| crystal | space group | case | theory | remark | mean density of states in a window of roughly ±0.4 eV centred on EF [states/eV per atom] |
|---|---|---|---|---|---|
| Hf2TiNi4Si4 | Immm | neutral Si-on-Ni antisite (Si_Ni), supercell of 33 atoms | DFT-PBEsol | - | 0.473 |
| Bi5S7 | C2/m | neutral missing S atom (V_S) (site 2 of 4), supercell of 36 atoms | DFT-HSE06 | - | 0.092 |
| MoP | P3m1 | substitutional Br on the P site (Br_P), 1/18 substitution | DFT-PBEsol | - | 0.403 |
| MgPtZn | F-43m | - | PBEsol+SOC | doubtful | 0.332 |